Computed values

We ran r²SCAN+rVV10 on Al₂S₂Se quintuple layer of α-In₂Se₃ type (S-Al-Se-Al-S from the top) (coherent polarization switching at fixed lattice, from fourfold-coordinated metal at the bottom and sixfold at the top, s = path length over all atoms) (remark: not checked against measurements) and found that its energy relative to the start at s = 2.02 Å is 53.6 meV per 5-atom cell and its energy relative to the start at s = 2.32 Å is 47.2 meV per 5-atom cell.